DFT results

In3GaAl2As5P in Cm / HSE12s (remark: doubtful: it includes the strain energy of another functional's geometry) / energy of mixing from In3GaAl2As6 and In3GaAl2P6 in the Cm structure: -0.331 meV/atom